DFT results

r2SCAN predicts that Al$_5$InSr$_4$Ba in P$\bar{6}$m2 has a density of states within about 0.4 eV of the Fermi level of 0.554 states/eV per atom.
HSE06 predicts that a $\mathrm{W_{Ti}}$ center in TiZrGe in I4/mmm (1 in 10) has a density of states within about 0.4 eV of the Fermi level of 0.635 states/eV per atom.
PBEsol gives a neutral Ga-on-Ni antisite (site 2 of 5) in CrNi14Ga in P4/mmm (32-atom cell) a density of states within about 0.4 eV of the Fermi level of 1.413 states/eV per atom, a spin polarisation near the Fermi level of -21.60 %, a net spin moment of the cell of 8.046 μB and a largest spin moment on one atom of 0.612 μB.
MS-B86bl gives MoTaC$_2$ in P4/mmm a density of states within about 0.4 eV of the Fermi level of 0.471 states/eV per atom.